Computed values

When MgZnSe2 [P6_3mc, #186] (+2.4% equibiaxial strain in (0001)) is calculated with PBE, the frequency of the lowest Γ-point optical mode (negative values denote imaginary frequencies) is 38.36 1/cm.